## potassium lutetium telluride (KLuTe2) (#166)
PBEsol+SOC results
orientationally averaged effective hole mass (harmonic average): 0.240 m_0

## rubidium barium zinc sulfide (Rb2BaZn2S4) (#12)
PBEsol results
remark: doubtful
orientationally averaged effective hole mass (harmonic average): 1.056 m_0

## C2N4O4S3 (#15), (001) plane strained biaxially by -1%
r2SCAN+D3(BJ) results
orientationally averaged effective hole mass (harmonic average): 3.179 m_0
strain energy: 0.246 meV atom⁻¹
average in-plane normal stress (+ tensile, − compressive): -0.271 GPa

## silver indium fluoride (AgIn2F7) (#166)
PBEsol results
remark: doubtful
orientationally averaged effective hole mass (harmonic average): 5.040 m_0